When an In atom (bonded to 4 O; 3.42 Å from the defect) at interstitial H (charge +1; as a hydroxyl; nearest metals Ga at 2.4 Å, Zn at 2.5 Å, Zn at 2.6 Å, Zn at 2.8 Å and Ga at 2.9 Å) in amorphous In-Ga-Zn-O (In:Ga:Zn = 1:1:2) is calculated with LAK on r2SCAN geometries (remark: such values missed their lab check, which had only other elements; a learned potential made the glass), the C_Q (e²qQ/h) of ¹¹⁵In is 132 MHz.
When the reaction Zr* + 4 F* + 2 Sn(acac)2(g) → Zr vacancy + ZrF2(acac)2(g) + 2 SnF(acac)(g) at a top Zr atom (originally bonded to 6 F) on ZrF$_4$(100) in the β phase (surface area of 1.54 nm² per cell) is calculated with HSE06-D3(BJ)//r2SCAN+rVV10 (remark: r2SCAN+rVV10 missed its lab check on which materials etch), the overall reaction energy per removed atom is 2.22 eV.
When Os replacing Al (OsAl) in AlN (q = +1) is calculated with DFT (r2SCAN), the average Bader charge of 3 N atoms 2.0 Å from the defect center is -1.94 e, the atoms-in-molecules (AIM) charge of one nitrogen atom 2.1 Å from the defect's center is -2.01 e, the atoms-in-molecules (AIM) charge of one nitrogen atom 2.7 Å from the defect's center is -2.33 e, the average Bader charge of 3 Al atoms 2.9 Å from the defect center is 2.40 e, the average Bader charge of 6 Al atoms 3.2 Å from the defect center is 2.40 e and the atoms-in-molecules (AIM) charge of one aluminum atom 3.3 Å from the defect's center is 2.40 e.
We ran r2SCAN+rVV10 on a free-standing (111) slab of polar orthorhombic (Pca21) HfO$_2$ with 5 cation layers (polar c axis, 1 O replaced by N on the positive surface and as many H⁺ adsorbed on the negative surface per 45 Å² cell) (remark: not checked against measurements) and found that its average nearest-neighbour bond length in cation plane 1 starting from the polarisation's positive face is 2.113 angstrom, its average nearest-neighbour bond length in cation plane 2 starting from the polarisation's positive face is 2.143 angstrom, its average nearest-neighbour bond length in cation plane 3 starting from the polarisation's positive face is 2.130 angstrom, its average nearest-neighbour bond length in cation plane 4 starting from the polarisation's positive face is 2.130 angstrom and its average nearest-neighbour bond length in cation plane 5 starting from the polarisation's positive face is 2.110 angstrom.
We ran r2SCAN-D4/SMD//B3LYP-D4 on the Si–N bond-breaking reaction between H$_3$PO$_4$ and Si(OH)$_2$-NH in the Si3N4 model ring Si(OH)$_2$NH(SiH$_2$NH)$_2$ under aqueous conditions (3 added explicit waters, c(etchant) = 1 mol/L, along the associative path) (remark: this method missed its lab check; ωB97M-V's Si-N barriers are far below those from measured etch rates) and found that its Δ‡G at 25 °C (greatest increase from the reactants or any preceding local minimum) is 25.2 kJ/mol and its log10 of the per-bond transition state theory rate in s⁻¹ at 25 °C in 1 M etchant is 8.4.
When C replacing O (CO) in ZnO (charge -1, Cs symmetry, local vibrational mode: the highest of 3, mainly a stretch of Zn-C) is calculated with RPBE at r2SCAN's lattice (remark: its lab check passed, but had no case like this), the harmonic wavenumber is 648 1/cm.
When O vacancy in amorphous In–Ga–Zn–O with a cation ratio In:Ga:Zn of 2:1:3 (Fermi energy at E$_C$, chemical potential set by ½O$_2$) is calculated with DD-PBE0 (remark: a learned potential made the glass; not checked against measurements), the standard deviation of the formation energy over sites, charge state +2 is 0.66 eV.
We ran harmonic transition-state theory on optB88-vdW//rev-vdW-DF2 on the surface reaction AlBrCl$_3$* → AlBrCl$_2$* + Cl* on the Al-terminated γ-TiAl(110) surface (remark: the same calculation in rev-vdW-DF2 missed its lab check on barriers; DFT didn't follow the whole path) and found that its base-10 logarithm of the forward reaction rate constant in s⁻¹ at 200 °C is 3.4, its base-10 logarithm of the forward reaction rate constant in s⁻¹ at 300 °C is 5.1, its base-10 logarithm of the forward reaction rate constant in s⁻¹ at 400 °C is 6.3 and its common logarithm of the rate constant of the back reaction in s⁻¹ per site, at 300 °C and unit coverages is 2.2.
When Hg on Ga's site in InGaZnO4 (space group P2/m) (with its cations ordered, net spin 0 μB at charge +1 and 1 μB at charge 0) is calculated with r2SCAN + one-dimensional multiphonon theory with HSE06 coupling (remark: a lower electronic state was found; one charge would lose its carrier to a band; other routes probably dominate; such values missed their lab check badly, and real capture can be far faster), the direct nonradiative multiphonon electron capture cross section at T = 300 K, initial charge state +1 is 5.7e-21 cm².
We ran RPBE//rev-vdW-DF2 on the dissociation of adsorbed Ta(CH$_3$O)$_3$(NH$_3$) to adsorbed Ta(CH$_3$O)$_2$(NH$_3$) and CH$_3$O on N-terminated ε-TaN(10-11) (remark: this method puts whole depositions too far uphill) and found that its reaction energy at infinite separation of the adsorbed species is -0.92 eV.
When an In atom (neighbours O at 2.03, 2.08, 2.11, 2.13 and 2.16 Å; nearest metal Ga at 2.85 Å; 4.74 Å from the defect) at an O vacancy holding one H (charge 0; as H on metal; the missing O was bonded to 1 In, 1 Ga and 1 Zn; nearest metals Ga at 1.7 Å, In at 1.8 Å, Zn at 2.1 Å, Ga at 3.5 Å and Zn at 3.6 Å) in amorphous In-Ga-Zn-O (In:Ga:Zn = 1:4:1) is calculated with LAK on r2SCAN geometries (remark: a learned potential made the glass; it may ionize in a larger cell; this form is never the stable one in HSE06), the atomic s spin population ρ$_s$ in the PAW sphere is 0.003 electrons, the atomic p spin population (PAW sphere) is 0.002 electrons and the local d spin magnetization in the PAW sphere is 0.001 electrons.
We ran r2SCAN-D4/SMD//B3LYP-D4 on the aqueous cleavage of the Si-Si bond of Si(OH)-Si at a corner of a ten-atom cage cut from silicon and capped with H, as on a (111) face (a cluster model of silicon) by HF (3 further explicit waters, etchant at 1 mol/L, associative path) (remark: this method missed its lab check; rough, as its top isn't a saddle) and found that its Δ‡G at 25 °C (greatest increase from the reactants or any preceding local minimum) is 86.4 kJ/mol and its log10 of the per-bond transition state theory rate in s⁻¹ at 25 °C in 1 M etchant is -2.3.
We ran ωB97M-V//ωB97X-D3(BJ) on the ZnCl⁻ + O$_2$CH dissociation channel of gas-phase ZnCl(O$_2$CH)⁻ (remark: not checked against measurements) and found that its ΔE of dissociation at 0 K is 3.26 eV.
When a 2-atom Mo cluster on bare Si(100), with buckled dimers (p(2×2)) (lowest heaped or upright form) is calculated with r2SCAN+rVV10 (remark: may include a change of the surface itself; an atom lies within the surface), the minimum Mo–Mo distance within the cluster is 2.16 angstrom, the shortest adsorbate–Si(surface) distance is 2.59 angstrom, the total Bader charge of the cluster is 0.90 e, the m$_s$ of the cluster (Hirshfeld, net) is 1.4 Bohr magnetons and the adhesion energy of the cluster to the support, without cluster relaxation energy (positive = attractive) is 5.41 eV.
When a neutral K atom interacting with a neutral Cr atom in vacuum (lowest-energy state found, classical scattering from the repulsive branch, as a function of c.m. collision energy) is calculated with scalar-relativistic MP2 (remark: not checked against measurements; less sure, as one determinant describes the pair poorly), the momentum-transport cross section for collisions at 100 eV is 3.25 Å², the momentum-transport cross section for collisions at 300 eV is 1.86 Å², the momentum-transport cross section for collisions at 1000 eV is 0.958 Å² and the momentum-transport cross section for collisions at 3000 eV is 0.447 Å².
We ran HSE06 ΔSCF on r2SCAN+rVV10 geometries on an In atom (in CH5InN; bonded to N and C, and to 3 N of the surface) of the adsorbed product of the step N-InMe2* + NH3 → N-InMe(NH2)* + CH4 (earlier: InMe3 binds at N-H and loses Me as CH4) on β-Si$_3$N$_4$(0001) surface with 6.0 NH$_2$ and 6.0 NH groups per nm² (0.67 nm⁻² coverage) (remark: its lab check passed, but had no case like this; its calibration, in a metal, may not carry over; the product may have lower forms) and found that its In 3d5/2 BE (vs. E$_{vac}$ of the adsorbate-free surface, one-point calibration to experiment) is 448.01 eV.